Cd3ZnS3Se (space group Ima2), neutral O interstitial, 32-atom cell, from the pure elements
functional: DFT (PBEsol)
E<sub>form</sub>: -0.10 eV

ordered Hf<sub>0.5</sub>Zr<sub>0.5</sub>SiO<sub>4</sub> (space group I-4m2), V<sub>O</sub> (q = 0) (site 1 of 2), supercell size: 36 atoms, reference: pure elements
functional: MACE-MPA-0 (machine-learned potential)
E<sub>form</sub>: 5.63 eV

Cs<sub>2</sub>ScAgCl<sub>6</sub> (space group Fm-3m), Ag<sub>Cs</sub> (q = 0), supercell size: 30 atoms, reference: pure elements
functional: DFT (PBEsol)
E<sub>form</sub>: 4.28 eV

ordered Ga<sub>0.5</sub>Al<sub>0.5</sub>P<sub>0.75</sub>As<sub>0.25</sub> (space group Pm), V<sub>As</sub> (q = 0) (next to 4 Ga), supercell size: 32 atoms, reference: pure elements
functional: DFT (PBEsol)
E<sub>form</sub>: 2.96 eV